First-principles data

Q: What does QSGW give for Li5MgAl3TiF20 (space group Cmm2)?
A: The least direct gap by QSGW is 11.32 eV.